First-principles data

PBEsol run on AuBaSb (P63/mmc, No. 194), neutral antimony vacancy, 24-atom simulation cell, with respect to the elemental phases finished: E_form = 2.64 eV
SevenNet-0 (machine-learned potential) run on MoS3SeW (Cm, No. 8), neutral molybdenum vacancy, 36-atom simulation cell, with respect to the elemental phases (remark: doubtful: it includes the strain energy of another functional's geometry) finished: E_form = 3.85 eV
SCAN run on InGa2N2As (P3m1), neutral In-on-As antisite, 24-atom cell, from the pure elements (remark: doubtful: it includes the strain energy of another functional's geometry) finished: E_form = 1.35 eV
rVV10 run on Ga2InSe2Te (P3m1, No. 156), neutral gallium vacancy (next to 1 In and 3 Se), 48-atom simulation cell, with respect to the elemental phases finished: E_form = 2.07 eV
r2SCAN run on cubic Cr2CuO4, neutral copper-on-chromium antisite, 28-atom simulation cell, with respect to the elemental phases (remark: doubtful) finished: E_form = 4.16 eV
r2SCAN+D3(BJ) run on CNSe2Y4 (P2/m, No. 10), neutral selenium vacancy (site 2 of 2), 32-atom simulation cell, with respect to the elemental phases (remark: doubtful: it includes the strain energy of another functional's geometry) finished: E_form = 4.59 eV
HSE06 run on ScAgGa (P-6m2), neutral H interstitial, 36-atom cell, from the pure elements (remark: doubtful: it includes the strain energy of another functional's geometry) finished: E_form = 0.14 eV
r2SCAN run on Al6BaPt (P4/mmm, No. 123), neutral native aluminum interstitial, 32-atom simulation cell, with respect to the elemental phases finished: E_form = 0.90 eV
r2SCAN run on Mo3S4Se4W (Pmm2, No. 25), neutral molybdenum-on-selenium antisite (next to 3 Mo), 24-atom simulation cell, with respect to the elemental phases (remark: doubtful: it includes the strain energy of another functional's geometry) finished: E_form = 4.71 eV
r2SCAN run on Mn4Ti3V (P4/mmm, No. 123), neutral titanium vacancy (site 1 of 2), 32-atom simulation cell, with respect to the elemental phases (remark: doubtful: the cells may be in different spin or electronic states, so their differences needn't come from the stated change) finished: E_form = 1.39 eV
SevenNet-l3i5 (machine-learned potential) run on As4BGa3 (P1, No. 1), neutral arsenic-on-gallium antisite (site 2 of 3), 32-atom simulation cell, with respect to the elemental phases finished: E_form = 0.88 eV
r2SCAN+D3(BJ) run on Cd5S6SeZn2 (R3m, No. 160), neutral cadmium-on-zinc antisite (next to 4 S), 42-atom simulation cell, with respect to the elemental phases finished: E_form = 0.06 eV